First-principles data

We ran DFT (r2SCAN) on lanthanum diphosphide [Cc] and found that its ε$_{s}$ is 22.4.
When ordered Ba$_{0.5}$Ca$_{0.5}$As [P$\bar{6}$m2] is calculated with r2SCAN and r2SCAN+rVV10, the ε$_{s}$ is 12.5.
We ran DFT (r2SCAN) on scheelite-type CaF$_{4}$Zn and found that its ε$_{s}$ is 12.3.
When AgAlF$_{6}$Zn [P$\bar{3}$1c] is calculated with DFT (r2SCAN), the ε$_{s}$ is 5.9.
When BaCu2Se2 [Pnma] is calculated with DFT (r2SCAN), the ε$_{s}$ is 16.7.
When Ba2VO4 [P21/c] is calculated with r2SCAN+U and HSE06, the ε$_{s}$ is 17.8.
When As$_{4}$Ba$_{3}$In$_{2}$ [C2/c] is calculated with r2SCAN and r2SCAN+rVV10, the ε$_{s}$ is 18.7.
When Cu$_{6}$TaTe$_{8}$V [P$\bar{4}$m2] is calculated with r2SCAN and r2SCAN+rVV10, the ε$_{s}$ is 10.3.